Formula, Space group, Theory, Formation energy [eV per atom], observed
AlPdPt2, "P4/mbm, no. 127", AM05, -0.67, -
MoSi2-type Au2Al, "I4/mmm, no. 139", DFT-PBEsol, -0.36, "Au2Al (phase not stated): formation enthalpy = -25 kcal/mol, or -0.361 eV/atom (298 K)"